tetragonal Nb3Si2 (P4/mbm), Ga_Nb (4-fold site), 1 out of 18
functional: hybrid DFT (HSE06)
near-Fermi-level density of states (DOS, window half-width ≈ 0.4 eV): 0.385 states/eV per atom

orthorhombic Nb13Ti3 (Amm2), Hf_Nb (site 2 of 7), 3.85% Hf substitution
functional: optB86b-vdW
near-Fermi-level density of states (DOS, window half-width ≈ 0.4 eV): 1.496 states/eV per atom

tetragonal AsPd5V (P4/mmm), Sb_As, 1 out of 4
functional: HSE03
near-Fermi-level density of states (DOS, window half-width ≈ 0.4 eV): 0.284 states/eV per atom
spin polarization near the Fermi level: 35.38 %
total magnetization of the cell: 8.259 μB
largest local magnetic moment (spin contribution): 2.029 μB

orthorhombic AlCuPtRu (Pmmm)
functional: DFT-PBEsol
near-Fermi-level density of states (DOS, window half-width ≈ 0.4 eV): 0.730 states/eV per atom

TiRh3 (Pm-3m)
functional: OFR2
near-Fermi-level density of states (DOS, window half-width ≈ 0.4 eV): 0.883 states/eV per atom

HfSnTe4 (P3m1)
functional: r2SCAN+D3(BJ)
near-Fermi-level density of states (DOS, window half-width ≈ 0.4 eV): 0.271 states/eV per atom

tetragonal Al4Ni2PtRu (P4mm), neutral V_Ru, 32-atom supercell
functional: DFT-PBEsol
near-Fermi-level density of states (DOS, window half-width ≈ 0.4 eV): 0.415 states/eV per atom

tetragonal Sb2SrZn (P4/nmm)
functional: hybrid DFT (HSE06)
remark: doubtful
near-Fermi-level density of states (DOS, window half-width ≈ 0.4 eV): 0.111 states/eV per atom

MgLa2Al7 (P-4m2)
functional: HSE12s
near-Fermi-level density of states (DOS, window half-width ≈ 0.4 eV): 0.399 states/eV per atom

orthorhombic MoNbS8Sn2 (Pmm2), Ga_Sn (site 2 of 2), 1 out of 4
functional: r2SCAN+rVV10
near-Fermi-level density of states (DOS, window half-width ≈ 0.4 eV): 0.501 states/eV per atom

Hf5TiNbN7 (R3m), Sn substituting for Hf (site 4 of 5), 6.67% Sn
functional: r2SCAN+SOC
near-Fermi-level density of states (DOS, window half-width ≈ 0.4 eV): 0.314 states/eV per atom

tetragonal MnRh2Ti3 (P4/mmm), neutral Ti_Mn, 24-atom supercell
functional: HSE12s
near-Fermi-level density of states (DOS, window half-width ≈ 0.4 eV): 0.581 states/eV per atom